Calculated properties

r2SCAN+rVV10 predicts that YAuSe2 [P3m1] has a V/N of 25.4 Å³ per atom.

r2SCAN gives Sr2Cu2IrO5 [P2/m] a heat of formation of -1.39 eV atom⁻¹.

r2SCAN+rVV10 gives MgCoTe3 [P21, No. 4] a D_calc of 5.78 g/cm³, an energy relative to competing phases of 98 meV atom⁻¹, an E_coh per atom of 3.29 eV atom⁻¹ and a DOS at the Fermi level of 0.17 per eV per atom.

r2SCAN predicts that Gd3In5O12 [P-3m1, No. 164] has a D_calc of 7.22 g/cm³, an energy relative to competing phases of 48 meV atom⁻¹ and an E_coh per atom of 5.42 eV atom⁻¹.

r2SCAN predicts that Hf2GeO6 [I41/a, No. 88] has a V/N of 10.7 Å³ per atom.

r2SCAN predicts that La3AgO5 [P3m1, No. 156] has a V/N of 17.9 Å³ per atom.

r2SCAN gives Y2Mn3Ge [R-3m, No. 166] a maximum on-site magnetic moment of 3.85 μB, a magnetic polarization J of 0.00 T, a magnitude of the spin polarisation of the Fermi-level density of states of 0.00 % and a magnetic energy difference ΔE = E_other − EFM (lowest-energy other order) of -87 meV per magnetic atom.

r2SCAN predicts that LuYVMnC3 [Cm, No. 8] has a heat of formation of -0.46 eV atom⁻¹.

HSE06 predicts that vanadyl arsenate (VO(AsO4)) [P4/n, No. 85] has a computed smallest direct gap of 3.86 eV.

r2SCAN+rVV10 predicts that LiBiSe2 [P3m1, No. 156] has a modulus of elasticity in shear of 11 GPa and a modulus of elasticity of 31 GPa.

r2SCAN+rVV10 predicts that Cu2ZnFeAl3Te8 [P-421m, No. 113] has a net spin moment of 0.00 Bohr magnetons per atom.

r2SCAN predicts that CuMoO3 [P1, No. 1] has a heat of formation of -1.62 eV atom⁻¹.